DFT results

NbVN2 (P-6), neutral Nb vacancy (site 1 of 3), 36-atom cell, from the pure elements by DFT-PBEsol => defect formation energy 2.87 eV
In3PAs2 (I-4m2), neutral As vacancy, under -1.5% of biaxial strain in the (001) plane, 30-atom cell, from the pure elements by DFT-PBEsol => defect formation energy 2.15 eV
CHf2N (C2/m), neutral hafnium-site vacancy (VHf) (site 2 of 3), 24-atom cell, chemical potentials of the pure elements by PET-MAD-S 1.6 (machine-learned potential) => defect formation energy 6.17 eV
hcp Mg (P63/mmc), neutral N interstitial, 36-atom cell, from the pure elements by DFT (r2SCAN) => defect formation energy -1.51 eV
ordered Mg2Sn0.5Si0.5O4 (F-43m), neutral hydrogen at an interstitial site (H(i)), 28-atom cell, chemical potentials of the pure elements by DFT-PBE => defect formation energy 2.12 eV
Mg2Sr (P6_3/mmc), neutral oxygen at an interstitial site (O(i)), in the magnesium-rich limit, using a cell of 36 atoms by DFT-PBE (remark: doubtful: it includes the strain energy of another functional's geometry) => defect formation energy -4.51 eV
Ir6Ru (C2/m), neutral iridium-site vacancy (VIr) (next to 9 Ir and 3 Ru), in the ruthenium-rich limit, using a cell of 28 atoms by DFT-PBEsol => defect formation energy 2.28 eV
SnSi7 (P-4m2), neutral Sn-on-Si antisite (site 2 of 4), 32-atom cell, Si-rich by DFT-PBEsol (remark: doubtful: it includes the strain energy of another functional's geometry) => defect formation energy -0.19 eV
Al3O6Sc (Cm), neutral oxygen-site vacancy (VO) (next to 3 Al), 30-atom cell, chemical potentials of the pure elements by DFT-PBE => defect formation energy 6.43 eV
Co4HfMo (F-43m), neutral antisite molybdenum on the cobalt sublattice (MoCo), 24-atom cell, chemical potentials of the pure elements by MACE-MPA-0 (machine-learned potential) => defect formation energy 0.57 eV
rhombohedral Al4C3 (R-3m), neutral carbon-site vacancy (VC) (5-fold site), biaxially strained by +1.5% in the (0001) plane, supercell of 49 atoms, aluminum-rich by WC (remark: doubtful: it includes the strain energy of another functional's geometry) => defect formation energy 2.64 eV
ordered Hf1.5Ti1.5N2O3 (Amm2), neutral oxygen-site vacancy (VO) (next to 4 Ti), 48-atom cell, chemical potentials of the pure elements by DFT-PBEsol (remark: doubtful: it includes the strain energy of another functional's geometry) => defect formation energy 5.12 eV
GeLiNbO5 (Pnma), neutral oxygen-site vacancy (VO) (site 1 of 4), 32-atom cell, chemical potentials of the pure elements by DFT-PBEsol (remark: doubtful: it includes the strain energy of another functional's geometry) => defect formation energy 3.46 eV
ordered Sn1.5Ge1.5N4 (P-6), neutral hydrogen at an interstitial site (H(i)), 28-atom cell, chemical potentials of the pure elements by DFT-PBE => defect formation energy 2.30 eV
TiW2B6 (R-3m), neutral W vacancy, 36-atom cell, from the pure elements by DFT (r2SCAN) => defect formation energy -0.84 eV
Sn3SSe5, neutral Se vacancy (site 2 of 5) in a sheet, 27-atom cell, from the pure elements by DFT (r2SCAN) (remark: doubtful) => defect formation energy 1.83 eV